Simulation summary

## tetragonal Co1 Pd1 Sc2 (#123)
r2SCAN meta-GGA results
Co quadrupolar coupling constant CQ (absolute value): 14.7 MHz
highest ν_NQR(Co): 3.16 MHz
principal EFG component Vzz at the Pd site: 4.19 ×10²¹ V/m²
EFG asymmetry (Pd): 0.00
Pd quadrupolar coupling constant CQ (absolute value): 66.8 MHz
highest ν_NQR(Pd): 20.0 MHz

## tetragonal Ge4 Mg1 Ru1 (#140)
r2SCAN meta-GGA results
Ru quadrupolar coupling constant CQ (absolute value): 6.89 MHz
highest ν_NQR(Ru): 2.07 MHz
principal EFG component Vzz at the Ge site: 6.39 ×10²¹ V/m²
EFG asymmetry (Ge): 0.98
Ge quadrupolar coupling constant CQ (absolute value): 30.3 MHz
highest ν_NQR(Ge): 4.63 MHz

## NiTiO3 (R3c)
r2SCAN+U results
Ti quadrupolar coupling constant CQ (absolute value): 13.2 MHz
highest ν_NQR(Ti): 2.84 MHz
principal EFG component Vzz at the O site: -2.96 ×10²¹ V/m²
EFG asymmetry (O): 0.77
O quadrupolar coupling constant CQ (absolute value): 1.83 MHz
highest ν_NQR(O): 0.504 MHz

## monoclinic In1 Mn2 Na3 Se6 (#12)
r2SCAN meta-GGA results
In quadrupolar coupling constant CQ (absolute value): 16.9 MHz
highest ν_NQR(In): 2.82 MHz

## orthorhombic Al1 B4 Ta1 (#71)
r2SCAN meta-GGA results
B quadrupolar coupling constant CQ (absolute value): 0.829 MHz
highest ν_NQR(B): 0.422 MHz

## tetragonal Bi1 Cu2 Gd1 O2 Se2 (#99)
r2SCAN meta-GGA results
Bi quadrupolar coupling constant CQ (absolute value): 134 MHz
highest ν_NQR(Bi): 22.4 MHz
principal EFG component Vzz at the Cu site: 0.84 ×10²¹ V/m²
EFG asymmetry (Cu): 0.02
Cu quadrupolar coupling constant CQ (absolute value): 4.45 MHz
highest ν_NQR(Cu): 2.23 MHz

## orthorhombic Bi2 Ca1 Pd5 (#71)
r2SCAN meta-GGA results
Bi quadrupolar coupling constant CQ (absolute value): 528 MHz
highest ν_NQR(Bi): 87.3 MHz

## monoclinic Hf1 Sb1 Se4 (#12)
r2SCAN+rVV10 results
Sb quadrupolar coupling constant CQ (absolute value): 58.5 MHz
highest ν_NQR(Sb): 17.4 MHz

## rhombohedral Cs3 Np1 Sc3 Se8 (#166)
r2SCAN+rVV10 results
Sc quadrupolar coupling constant CQ (absolute value): 1.52 MHz
highest ν_NQR(Sc): 0.319 MHz

## hexagonal Ga3 Ge2 Mg3 Zn1 (#189)
r2SCAN meta-GGA results
Zn quadrupolar coupling constant CQ (absolute value): 1.88 MHz
highest ν_NQR(Zn): 0.565 MHz
principal EFG component Vzz at the Ga site: -2.04 ×10²¹ V/m²
EFG asymmetry (Ga): 0.34
Ga quadrupolar coupling constant CQ (absolute value): 8.43 MHz
highest ν_NQR(Ga): 4.30 MHz

## monoclinic B1 K1 O8 P2 Sr1 (#9)
r2SCAN meta-GGA results
Sr quadrupolar coupling constant CQ (absolute value): 55.4 MHz
highest ν_NQR(Sr): 9.11 MHz
principal EFG component Vzz at the B site: 0.094 ×10²¹ V/m²
EFG asymmetry (B): 0.88
B quadrupolar coupling constant CQ (absolute value): 0.093 MHz
highest ν_NQR(B): 0.052 MHz

## SrMg5Ge2 (Immm)
r2SCAN meta-GGA results
Ge quadrupolar coupling constant CQ (absolute value): 12.5 MHz
highest ν_NQR(Ge): 2.08 MHz